compound & space group & system & theory & remark & result \\
\hline
N₆Nb₅ & P6₃/mcm & cell and coordinates from the r²SCAN meta-GGA & LAK + Boltzmann transport with a constant mean free path & the same calculation in r2SCAN missed its lab check; a component's sign depends on the scattering that is assumed & normal Hall coefficient at 295 K (low field along a, negative for n-type conduction) -6.95 ×10⁻¹⁰ m³/C; ordinary Hall coefficient R0 in the low-field limit (T = 295 K, H ∥ c, negative for electrons) 3.13 ×10⁻¹⁰ m³/C; direction-averaged ordinary low-field Hall coefficient RH at 295 K (negative for electrons) -3.59 ×10⁻¹⁰ m³/C \\
amorphous In-Ga-Zn oxide (In:Ga:Zn = 2:1:2) & - & O atom (bonded to 1 In, 1 Ga and 2 Zn; 3.92 Å from the defect) at interstitial H (charge -1; as a hydroxyl; nearest metals Zn at 2.6 Å, In at 2.7 Å, In at 2.7 Å, Zn at 2.9 Å and In at 2.9 Å) & LAK on r²SCAN geometries & such values missed their lab check; a learned potential made the glass; it may ionize in a larger cell; metals trap two of the electrons, and in HSE06 such forms are almost never as stable as charge +1 & C_Q(¹⁷O) -2.15 MHz \\
amorphous SiO₂ containing one OH for every six silicon atoms (simulated as Si₃₆O₇₅H₆) & - & reaction Si-OH + H2O → Si-OH + H2O of one molecule with one Si-OH bond, attack at Si with 4 O nearest neighbors, breaking a typical 1.61 Å bond to O, which has 1 H and 1 Si as neighbors and a bond angle of 127° & r²SCAN+rVV10 & the glass is a bond-switching model & ZPE(pre-reaction complex) − ZPE(free molecule) − ZPE(empty glass) 0.07 eV; transition-state ΔZPE with respect to the free molecule and the bare glass 0.03 eV \\
gas-phase reaction PH2(NiPr2) → PH2(NHiPr) + propene & - & - & PBE0-D3(BJ) & not checked against measurements & enthalpy of reaction at 298 K 72.3 kJ/mol; ΔS of reaction at T = 298 K and p = 1 bar 189 J/(mol K) \\
the aqueous cleavage of the Si-O bond of SiF3-OAs(OH)2 (a cluster model of arsenic-doped oxide) by water (helped by H3PO4) & - & 3 further explicit waters, etchant at 1 mol/L, associative path & LC-ωPBE-D3(BJ)/SMD//B3LYP-D4 & this method missed its lab check & G(INT3, adduct) − G(separated reactants) at 25 °C 21.4 kJ/mol; Gibbs free energy of the product complex relative to the separated reactants at 25 °C 29.6 kJ/mol \\
BaIn₂Pt & Cmcm & r²SCAN meta-GGA geometry, axes labelled b, c, a from longest to shortest & DFT (PBEsol) & - & specific Sharvin conductance, (001) plane 0.374 ×10¹⁵ S/m²; specific Sharvin conductance, (100) plane 0.360 ×10¹⁵ S/m²; specific Sharvin conductance, (010) plane 0.329 ×10¹⁵ S/m²; specific Sharvin conductance, (110) plane 0.353 ×10¹⁵ S/m²; specific Sharvin conductance, (101) plane 0.355 ×10¹⁵ S/m²; specific Sharvin conductance, (011) plane 0.379 ×10¹⁵ S/m² \\
amorphous SiOₓ with x = 1.75 (modelled as Si40O70) & - & reaction Si-O + HF → Si-F + H-O of one molecule with one Si-O bond, at one 1.63 Å bond picked for a low transition state, with the attacked Si bonded to 4 O, and the leaving O to 2 Si at an angle of 119° to the bond, with the molecule beside it, before it reacts & r²SCAN+rVV10 & the glass is a bond-switching model & Si–O distance (attacked atom to leaving atom) 1.65 Å; interatomic distance from the attacked Si center to the F of the reacting molecule 3.46 Å; r(F_mol···H_transferred) 0.96 Å; O···H distance (leaving atom to transferred atom) 1.55 Å \\
bixbyite In₂O₃ & - & B at an interstitial site & r²SCAN with HSE06 band edges & a lower state may be missing & highest stable defect charge state 3 e; lower limit of the stable charge states 0.00 e \\
dimerized Si(100) (2×1) with a monolayer of Cl, one on each dimer atom & - & Si atom (in SiH3; bonded to 3 H, and to Si of the surface) of reacted Si2H6 (split into ClH3Si (with Cl from the slab, with no bond to the surface) and SiH3 (on Si)), θ = 0.85 nm⁻² & HSE06 ΔSCF on r²SCAN+rVV10 geometries & not checked against measurements; other products may be lower & Si 2p3/2 core-level shift with respect to Si bound to 3 H and another Si in gaseous Si₂H₆ -1.22 eV \\
SiH₂(SiH₂)₅ + OH⁻ reaction in water (Si-Si cleavage at SiH₂-SiH₂, ring cluster model of a-Si) & - & plus 3 explicit H2O, etchant conc. 1 M, proceeding associatively & ωB97M-V/SMD//B3LYP-D4 & this method missed its lab check & Eel(product complex) − Eel(separated reactants) -121.9 kJ/mol \\
breakup of surface-bound CH₃CH₂CH₂ into surface-bound CH₃CHCH₂ and H fragments on (021)-oriented, Si-terminated C49 TiSi₂ (crystal axes chosen so that a < c < b) & - & - & rev-vdW-DF2 & this method missed its lab check & forward barrier Ea,fwd, referenced to the adsorbed reactant 1.50 eV \\
HfZrO4 & Cmmm & Ta on Zr's site & G0W0@r²SCAN + r²SCAN relaxation energies & spin-orbit coupling matters here, and is left out; less sure for a partly filled d or f shell; the host's gap may be too narrow; a doubtful quasiparticle; not converged with the cell's size; not checked against measurements & donor level (1+/0) above Ev 4.85 eV \\
tungstenite (S₂W) & P6₃/mmc & Si-on-W substitution & hybrid DFT (HSE06) & - & acceptor level (0/1-) above Ev 0.36 eV; acceptor level (0/1-) below Ec 1.23 eV; double acceptor level (1-/2-) above Ev 0.85 eV; double acceptor level (1-/2-) below Ec 0.74 eV \\
reaction Ti(CH3)Cp2* → Ti(CH3)(Cp)* + (Cp)* on Al-terminated Al3Ti(110) & - & - & rev-vdW-DF2 & this method missed its lab check; DFT didn't follow the whole path & forward barrier Ea,fwd, referenced to the adsorbed reactant 1.26 eV \\
hydroxylated α-quartz SiO₂(0001) surface with a geminal silanol density of 9.7 OH/nm² & - & etch step (*O)SiF3 + CF2(g) → SiF3-CF2-*O (CF2 inserting into the Si-O back bond; once the site has reacted with 1 HF), surface unit cell of 1.44 nm² & r²SCAN+rVV10 & this method missed its lab check on barriers; a higher saddle may lie on the way & Ea from the adsorbed state 1.26 eV; ETS relative to the separated reactants 0.84 eV; activation barrier in the reverse direction 1.57 eV \\
gas-phase dissociative ionization e⁻ + BF3(PMe3) → BF2(PMe3) + F⁺ + 2 e⁻ & - & - & r²SCAN-D4//ωB97X-D3(BJ) & not checked against measurements & reaction threshold energy from thermochemistry at 0 K 24.26 eV \\
low-density amorphous structure of InGaZnO₄ at 5.24 grams per cubic centimetre & - & Ga atom (with a share of the trapped electrons; neighbours O at 1.88, 1.91 and 1.93 Å; nearest metal Zn at 2.51 Å; 1.46 Å from the defect) at an O vacancy (charge 0; the missing O was bonded to 1 In, 1 Ga and 1 Zn; nearest metals Ga at 1.5 Å, Zn at 1.7 Å, In at 2.3 Å, Zn at 3.0 Å and Zn at 3.2 Å) & LAK on r²SCAN geometries & such values missed their lab check; a learned potential made the glass; the structure isn't a minimum in HSE06 & ⁷¹Ga C_Q 21.0 MHz; quadrupolar asymmetry parameter ηQ 0.58 \\
clean W(110) & - & AlCl3 adsorbed on a full inhibitor layer of aniline (bound by aniline → C6H6N* + ½ H2; 2.0 per nm²), less one molecule per cell,, 1.48 nm² surface unit cell & optB88-vdW//r²SCAN+rVV10 & not checked against measurements & E_ads of the molecule (negative = bound) -2.82 eV \\
Ti(CH3C(CH2)CH3)F3 adsorbed on Al-terminated γ-TiAl(110) & - & - & rev-vdW-DF2 & - & nearest-neighbour Ti_ads–Al_surf distance 2.72 Å; shortest Ti(adsorbate)–Ti(surface) bond length 2.91 Å; nearest-neighbour C_ads–Al_surf distance 2.20 Å; nearest-neighbour F_ads–Al_surf distance 1.83 Å; longest Ti–C bond in the adsorbed species 2.38 Å; longest carbon-carbon bond length in the adsorbate 1.52 Å \\
Mo(110), with half a layer of O in threefold hollows (2×1) & - & surface Mo atom (bonded to O and 10 Mo, and to N of the adsorbate; 1.0 Å below the adsorbate-free surface's top heavy atom) beside intact adsorbed 1,2,4-triazole, coverage 0.89 per nm² & r²SCAN ΔSCF on r²SCAN+rVV10 geometries & its lab check passed, but had no case like this & EB(Mo 3d5/2) (EF = 0, calibrated to one experimental line) 228.21 eV; EB(Mo 3d5/2) − EB(substrate Mo 3d5/2) 0.31 eV; initial-state term of ΔEB(Mo 3d5/2) relative to the substrate line 0.46 eV; Mo 3d5/2 final-state shift vs. the substrate line -0.15 eV \\
Zn-O bond-breaking step in the etching of In, Ga, Zn or Sn oxide (e.g. IGZO or ITO, modeled by the Zn(OH)(H₂O)₂-OSn(OH)₃ cluster) by aqueous HF₂⁻ & - & microsolvated by 3 extra waters, 1 mol/L etchant, metal binds the entering ligand first & ωB97M-V/SMD//B3LYP-D4 & this method missed its lab check; the metal has fewer neighbors than in many solids, so may react far more easily than its film; the metal may hold too few waters; ωB97M-V's barriers on metals are below measured ones; forms with a further bridge, which can be much lower, were left out & gas-phase electronic component of the free-energy barrier at 25 °C 41.5 kJ/mol; continuum solvation contribution to ΔG‡ at 25 °C -17.8 kJ/mol; ΔZPE term of the free-energy barrier ΔG‡ at 25 °C 3.3 kJ/mol; thermal enthalpy contribution to ΔG‡ at 25 °C -3.5 kJ/mol; −TΔS‡ at 25 °C 10.3 kJ/mol \\
monolayer MoS₂ with an adsorbed Mo_6 cluster & - & most stable configuration found, no reaction with the surface & DFT (PBEsol) & the same calculation in r2SCAN+rVV10 missed its lab check; rests on an intact structure that is metastable against reacting with the surface & E_detach (one atom to an isolated adatom) 3.87 eV; binding energy relative to separate adsorbed clusters of 4 and 2 atoms (positive if bound) 4.89 eV \\
Mo substituting for Ta in amorphous Cu₅₀Ta₅₀ & - & averaged over the different sites & DFT (r2SCAN) & not checked against measurements; a learned potential made the glass; some hops don't start from their lowest state; only 2 sites gave a value; sites were chosen for an easy hop of the host's atom & impurity–vacancy binding energy with a neighboring V_Ta (positive values mean attraction) -0.37 eV; barrier to jump into a neighbouring Ta vacancy 0.65 eV \\
near-interface V_O, a-Al₂O₃ on bixbyite In₂O₃(001) & - & site in the amorphous Al₂O₃ film, 0.1 Å off interface 1, bonds to 2 aluminum and 2 indium & HISS & one site in one model; a nearby site is lower; a lower state of another sort isn't counted; includes a wider rearrangement of the stack; not converged with the cell's size; a lower structure may be missing; the same calculation in HSE06 missed its lab check & ε(+2/0) above EV of bixbyite In₂O₃ 3.20 eV \\
an adatom of N on free-standing monolayer 1T-SnS2 & - & - & hybrid DFT (HSE06) & the same atoms are lower as another defect; not checked against measurements & zero-charge defect formation energy, N₂ gas reservoir 2.97 eV \\
the reaction acac* + NH3* → Hacac* + NH2* on Ir(211) & - & Hacac: acetylacetone (enol), acac: acetylacetonate & harmonic transition-state theory on rev-vdW-DF2 & this method missed its lab check on barriers; the barrier may be too low, as DFT didn't follow the whole path & log10 of the forward rate constant in s⁻¹ at 200 °C, per site at unit coverages 2.4; log10 of the forward rate constant in s⁻¹ at 300 °C, per site at unit coverages 4.2; log10 of the forward rate constant in s⁻¹ at 400 °C, per site at unit coverages 5.4; log₁₀(k_−1/s⁻¹), reverse step, per site with θ = 1 for each reacting adsorbate, T = 300 °C 5.2 \\
Mg in place of Ti paired with a vacancy of O at the 180° domain wall on (100) in tetragonal BaTiO3 & - & with a and b clamped to SrTiO3, charge 0, defect at (0.5, 0.5, 0.5) and (0.5, 0.5, 0) of the non-polar parent's cell, one defect per 65 Å² of wall, wall moving held flat & LDA on r²SCAN+rVV10 geometries & not checked against measurements; the defect partly reverses its neighbours; may not be converged with the cell's length & energy barrier for the DW to step through the point defect, easy direction of motion 0.150 eV; barrier to the wall stepping through the defect in the less favorable direction 0.156 eV; overall energy barrier for the domain wall to pass the defect, easier direction 0.380 eV; overall activation energy for the domain wall to cross the defect, harder direction 0.418 eV \\
bare Ru(0001) & - & reaction HfCp(NMe2)3 → Hf(C5H5)(NMe2)2* + NMe2* (HfCp(NMe2)3 = (cyclopentadienyl)tris(dimethylamido)hafnium) at a full inhibitor layer of 3-hexyne (bound by hexyne → C6H9* + ½ H2; 3.2 per nm²), less one molecule per cell,, 1.57 nm² cell & r²SCAN+rVV10 & not checked against measurements & apparent activation energy relative to the separated reactants 1.84 eV; activation barrier relative to the adsorbed state 2.61 eV; ΔETS = ETS(with inhibitor) − ETS(without inhibitor), best site on each surface 4.32 eV; ΔE_rxn (separated reactants → adsorbed products) 0.81 eV \\
(110) surface of CoSi₂ in the fluorite structure after adsorption of one F atom per simulation cell & - & slab supercell with a 120 Å² surface area per side & PBEsol + Boltzmann transport & the same calculation in r2SCAN missed its lab check on pure metals; the bare face reconstructs in this cell & drift-momentum loss fraction 1 − p on electron scattering (specular = 0) 0.583; surface-scattering contribution to the resistivity–thickness product per surface, thick-film limit, averaged over current directions 9.89 μΩ cm nm; excess resistivity × film thickness per surface, thick-film limit, for current flow along [11̄0] 8.72 μΩ cm nm; excess resistivity × film thickness per surface, thick-film limit, for current flow along [001] 11.07 μΩ cm nm; diffuse scattering cross section per defect 33.6 Å²; rise in ρd above the clean-surface value, normalised to one defect per nm² 5.70 μΩ cm nm \\
the aqueous cleavage of the Si-N bond of Si(NHSiH3)2(OH)-NHSiH3 (a cluster model of silicon nitride) by water (helped by F⁻) & - & 3 further explicit waters, etchant at 1 mol/L, associative path & PBE0-D3(BJ)/SMD//B3LYP-D4 & this method missed its lab check & Gibbs free energy of the reactant complex relative to the separated reactants at 25 °C 10.6 kJ/mol; ΔG_TS1 referenced to the separate reactants (Si–O bond making and H transfer, T = 25 °C) 92.1 kJ/mol; Gibbs free energy of the first intermediate (adduct) relative to the separated reactants at 25 °C 77.4 kJ/mol; TS2 free energy vs. free reactants (2 H transfers, 25 °C) 84.8 kJ/mol; Gibbs free energy of the second intermediate (adduct) relative to the separated reactants at 25 °C 48.7 kJ/mol; Gibbs free energy change from the isolated reactants to transition state 3 (silicon–nitrogen bond scission) at 25 °C 49.4 kJ/mol \\
amorphous In-Ga-Zn oxide (In:Ga:Zn = 2:3:1) & - & O atom (bonded to 1 In, 1 Ga and 1 Zn; 2.76 Å from the defect) at an O vacancy holding two H (charge 0; as two H on metals; the missing O was bonded to 1 In and 2 Ga; nearest metals Ga at 1.8 Å, In at 2.1 Å, Ga at 2.5 Å, Zn at 3.3 Å and Ga at 3.4 Å) & DFT (r2SCAN) & such values missed their lab check; a learned potential made the glass & C_Q(¹⁷O) 5.82 MHz; quadrupolar asymmetry parameter ηQ 0.42 \\
vacancy of Li at the 180° domain wall on (11-20) in R3c LiNbO3 & - & Y domain wall, defect in charge state -1 at fractional (0.25, 0.25, 0.25) of the non-polar rhombohedral parent cell, 82 Å² of wall area per defect & HSE06 on r²SCAN+rVV10 geometries & not checked against measurements; uncorrected for its images' field, which can attract the wall & defect–domain-wall binding energy (positive = attractive) 0.096 eV; abs(ΔE) between the two domains 0.003 eV \\